compound & symmetry & theory & shear modulus (Hill average) [GPa] & Young's modulus (Hill average) [GPa] & elastic constant C11 [GPa] & elastic constant C12 [GPa] & elastic constant C13 [GPa] & elastic constant C33 [GPa] \\
\hline
trigonal TiSiC2 & No. 156 & PET-OMat-S (machine-learned potential) & 81.26 & 211.6 & 326.5 & 108.9 & 126.4 & 238.3 \\